{"formula": "Al₂Cu₉Sc", "sg": "C2/m, No. 12", "case": "neutral copper vacancy (V_Cu) (7-fold site), 36 atoms per supercell", "xc": "BEEF-vdW", "remark": "doubtful: a label or description may not fit the structure that was computed", "density of electronic states g(E) within roughly 0.4 eV on either side of the Fermi level [states/eV per atom]": 0.441}
{"formula": "HNbS₂", "case": "freestanding sheet", "xc": "PBEsol", "IP [eV]": 6.68}
{"formula": "Au₂Ba₅Rh", "sg": "Pbam, No. 55", "xc": "HSE06", "density of electronic states g(E) within roughly 0.4 eV on either side of the Fermi level [states/eV per atom]": 0.575}
{"formula": "Al₂As₂InSb", "sg": "I4̄m2, No. 119", "case": "(100) face, 4.2 Å thin film", "xc": "HSE06", "IP [eV]": 5.51}
{"formula": "Rh3S8", "sg": "R-3", "xc": "PBEsol", "density of electronic states g(E) within roughly 0.4 eV on either side of the Fermi level [states/eV per atom]": 0.360}
{"formula": "SrAg2Zn", "sg": "R3m", "xc": "MS-B86bl", "density of electronic states g(E) within roughly 0.2 eV on either side of the Fermi level [states/eV per atom]": 0.422, "⟨vF⟩ [10⁵ m/s]": 7.853}
{"formula": "SnTe₄Y₅", "sg": "I4/m, No. 87", "case": "neutral yttrium vacancy (V_Y) (next to 1 Sn and 5 Te), relative to the pure elements, supercell of 30 atoms", "xc": "PET-OMat-S (machine-learned potential)", "defect formation energy [eV]": 0.86}
{"formula": "Au₃CuHf₂", "case": "slab model of the (110) surface, ~7 Å thick, outermost Au replaced by Ag", "xc": "BEEF-vdW", "density of electronic states g(E) within roughly 0.2 eV on either side of the Fermi level [states/eV per atom]": 0.771}
{"formula": "Ba₂BiCu₃O₆", "sg": "P4/mmm, No. 123", "xc": "r2SCAN+SOC", "density of electronic states g(E) within roughly 0.4 eV on either side of the Fermi level [states/eV per atom]": 0.412}
{"formula": "Ba₂CaSe₄Sr", "sg": "P2/m, No. 10", "xc": "HSE06", "average bond length from Se to its 6 closest atoms [Å]": 3.190}
{"formula": "cubic ClNaO₃", "case": "(110) face, 9.3 Å thin film", "xc": "r2SCAN+D3(BJ)", "IP [eV]": 6.79}
{"formula": "CN₃Ti₃V", "sg": "R3m, No. 160", "xc": "PET-OMAD-S (machine-learned potential)", "ΔEf [eV/atom]": -1.58}
{"formula": "In₃Pd₂", "sg": "P4/mbm, No. 127", "case": "(100) face, 7.3 Å thin film", "xc": "r2SCAN", "workfunction [eV]": 4.49}
{"formula": "Ca₄LaSe₅", "sg": "I4/mmm, No. 139", "case": "(100) face, 8.3 Å thin film", "xc": "PET-OMat-S (machine-learned potential)", "surface formation energy [J m⁻²]": 0.74}
{"formula": "Al₂BGa₂InP₆", "sg": "Cm, No. 8", "xc": "MACE-MPA-0 (machine-learned potential)", "Hill-averaged shear modulus GH [GPa]": 39.20, "E_Hill [GPa]": 101.7, "maximum zone-centre phonon frequency ω_max of the modelled cell [cm^-1]": 490.4, "mixing energy relative to InGa₄BP₆ and InAl₄BP₆ in the Cm structure [meV/atom]": 0.124, "ν (Hill average)": 0.296, "theoretical Vickers hardness (Hv, empirical model) [GPa]": 5.920}
{"formula": "KRb2Ag3O6", "sg": "P2/m", "xc": "r2SCAN-L", "ΔEf [eV/atom]": -0.79}
{"formula": "Al₃CuNi₂Y₃", "sg": "P6̄2m, No. 189", "case": "(101̄0) face, 18.1 Å thin film", "xc": "PBEsol", "density of electronic states g(E) within roughly 0.2 eV on either side of the Fermi level [states/eV per atom]": 0.742}
{"formula": "Hg₂S₃Zn", "sg": "Cmc2₁, No. 36", "case": "(100) face, 18.1 Å thin film", "xc": "HISS", "calculated direct gap Eg,dir [eV]": 2.104}
{"formula": "MnCoGa", "sg": "I4mm", "case": "(100) surface, 5.9 Å film", "xc": "r2SCAN", "magnetic moment per atom [μB per atom]": 1.71}
{"formula": "Co₃Ir₃TaW", "sg": "Amm2, No. 38", "xc": "MACE-MPA-0 (machine-learned potential)", "cell volume per atom [Å3/atom]": 13.6}
{"formula": "CrHfCN", "sg": "P4/mmm", "case": "Ti substituting for Hf, 1 in 8", "xc": "PBEsol+DMFT", "long-time d-shell moment in the paramagnet (maximum over sites) [Bohr magnetons]": 2.742, "largest instantaneous d-shell moment m_inst [Bohr magnetons]": 3.045}
{"formula": "IrSc₆Te₂", "sg": "P31m, No. 157", "case": "selenium dopant on a tellurium site (Se_Te), substitution level 1/12", "xc": "r2SCAN", "substitutional energy [eV]": -0.69}
{"formula": "AlGa₄In₃Mn₄", "sg": "Imm2, No. 44", "xc": "r2SCAN", "remark": "not the ground state; doubtful", "ΔEf [eV/atom]": -0.08}
{"formula": "Ti8N4O", "sg": "P-4m2", "case": "neutral N interstitial, 26-atom cell", "xc": "SCAN", "density of electronic states g(E) within roughly 0.4 eV on either side of the Fermi level [states/eV per atom]": 0.541}